Computed values

SnPt3S3Se5 [Pm], neutral Pt vacancy (next to 1 S and 5 Se), 24-atom cell
functional: r²SCAN+D3(BJ)
average outward displacement of the defect's nearest neighbors: -0.140 Å
largest displacement magnitude among host-lattice atoms: 0.685 Å

Mg6ZnIn2 [No. 189], neutral indium-on-magnesium antisite (13-fold site), periodic cell with 27 atoms
functional: r²SCAN
average outward displacement of the defect's nearest neighbors: 0.019 Å
largest displacement magnitude among host-lattice atoms: 0.067 Å

In5Ga3TeSe7 [No. 6], neutral vacant selenium site (site 3 of 7), periodic cell with 32 atoms
functional: r²SCAN+D3(BJ)
average outward displacement of the defect's nearest neighbors: -0.139 Å
largest displacement magnitude among host-lattice atoms: 0.513 Å

SrCuTaS4 [No. 11], neutral copper-on-tantalum antisite, periodic cell with 28 atoms
functional: PBEsol
average outward displacement of the defect's nearest neighbors: -0.097 Å
largest displacement magnitude among host-lattice atoms: 0.238 Å

Pb7S2Se2Te3 [No. 12], neutral tellurium-on-selenium antisite, periodic cell with 42 atoms
functional: HSE06
average outward displacement of the defect's nearest neighbors: 0.103 Å
largest displacement magnitude among host-lattice atoms: 0.104 Å

CdZn6S7 [No. 160], neutral vacant zinc site (site 2 of 6), periodic cell with 42 atoms
functional: r²SCAN
average outward displacement of the defect's nearest neighbors: -0.018 Å
largest displacement magnitude among host-lattice atoms: 0.092 Å

UAsS [No. 129], neutral vacant sulfur site, periodic cell with 24 atoms
functional: PBEsol
average outward displacement of the defect's nearest neighbors: 0.015 Å
largest displacement magnitude among host-lattice atoms: 0.041 Å

Fe6Ga2Al [C2/m], neutral Al-on-Ga antisite, 27-atom cell
functional: r²SCAN
average outward displacement of the defect's nearest neighbors: 0.003 Å
largest displacement magnitude among host-lattice atoms: 0.023 Å

Hf2Se3Te [No. 12], neutral vacant selenium site (site 1 of 3), periodic cell with 24 atoms
functional: r²SCAN+D3(BJ)
average outward displacement of the defect's nearest neighbors: 0.044 Å
largest displacement magnitude among host-lattice atoms: 0.059 Å

ScSe [P63/mmc], neutral Se vacancy, 36-atom cell
functional: PBEsol
average outward displacement of the defect's nearest neighbors: -0.023 Å
largest displacement magnitude among host-lattice atoms: 0.031 Å

La2Pd2PAsO2 [No. 99], neutral arsenic-on-phosphorus antisite, periodic cell with 32 atoms
functional: r²SCAN
average outward displacement of the defect's nearest neighbors: 0.060 Å
largest displacement magnitude among host-lattice atoms: 0.075 Å

La3Rh2In3 [P31m], neutral La-on-In antisite, 24-atom cell
functional: r²SCAN
average outward displacement of the defect's nearest neighbors: 0.076 Å
largest displacement magnitude among host-lattice atoms: 0.211 Å